Computed values

PET-OMAD-S (machine-learned potential) predicts that neutral Hf on the Zr site in Hf4ZrC4N (R3m, no. 160) (40-atom supercell, referenced to the pure elements) has a formation enthalpy of -0.10 eV.
DFT-PBEsol gives Ti6In2N (Fm-3m, no. 225) (remark: without LO-TO splitting) a highest optical phonon frequency at Γ of 524 cm⁻¹.
r2SCAN+SOC predicts that an In-on-Ge substitution in TiMoSiGe (Pmm2, no. 25) (sublattice concentration 1/8) has a DOS near EF (about ±0.4 eV) of 0.626 states/eV per atom.
TM predicts that a neutral Ta vacancy (14-fold site) in Ta4V3 (P6/mmm, no. 191) (in the vanadium-rich limit, using a cell of 28 atoms) (remark: doubtful: it includes the strain energy of another functional's geometry) has a formation enthalpy of 3.55 eV.
AM05 gives the neutral Ca self-interstitial in RbCaVCl6 (P312, no. 149) (simulation box of 27 atoms) (remark: doubtful) a computed width of the largest electronic gap close to EF of 2.446 eV.
DFT-HSE06 predicts that the (110) surface of Pb3Sn2SeTe4 (I4/mmm) (9.5 Å film) has a conduction band minimum below the vacuum level of 3.66 eV.
DFT-r2SCAN gives the (110) surface of LaSO (Cmce) (10.7 Å film) a surface energy γ of 0.97 J/m2.
DFT-r2SCAN gives the Zr2AgAl(1 0 0) surface (I4/mmm, no. 139) (film thickness 4.3 Å) a WF of 3.66 eV.
DFT-PBEsol predicts that Ba2ZnNSb (P2_1/m, no. 11) has a direction-averaged hole mass mh (harmonic mean) of 0.222 m_e.
DFT (LDA) gives Nb2IrPd (P4/mmm, no. 123) (remark: doubtful: it includes the strain energy of another functional's geometry) a formation energy from the elements of -0.45 eV atom⁻¹.
BEEF-vdW predicts that Ca2Ag4ZnGa3 (C222, no. 21) has a DOS near EF (about ±0.4 eV) of 0.472 states/eV per atom.
r2SCAN+rVV10 gives a neutral Li interstitial in CaCoTeO6 (P312) (27-atom cell) a cell spin magnetic moment of 2 μ_B.
MACE-MPA-0 (machine-learned potential) predicts that the AgCuGa4(1 0 1) surface (P4/mmm, no. 123) (film thickness 10.2 Å) has a surface energy γ of 0.59 J/m2.
PET-OMat-S (machine-learned potential) gives Ta2O5 (C2/m, no. 12) a Hill shear modulus of 25.37 GPa, a VRH Young's modulus of 68.81 GPa, a Hill-averaged Poisson ratio of 0.356, a polycrystalline P-wave velocity of 4.493 km/s, a polycrystalline shear wave velocity of 2.123 km/s and a Debye temperature from elastic constants of 268.3 K. Experimentally, Ta2O5 (phase not stated) has a shear modulus of 58 GPa (effective C44 of textured sputtered film, surface acoustic waves), a Young's modulus of 117 GPa (solid (dense) thin film), a Poisson's ratio of 0.23 (deposited film), a longitudinal speed of sound of 4.8 km/s (textured sputtered film, surface acoustic waves) and a transverse speed of sound of 2.6 km/s (textured polycrystalline sputtered film).
AM05 predicts that a neutral O vacancy (next to 1 Ag, 1 Pt and 2 Sc) in ScAgPtO4 (Imma, no. 74) (28-atom supercell, referenced to the pure elements) (remark: doubtful: it includes the strain energy of another functional's geometry) has a formation enthalpy of 2.57 eV.
DFT-PBEsol gives RbCo2Se2 (I4/mmm, no. 139) a magnetization M of 0.34 μB per atom.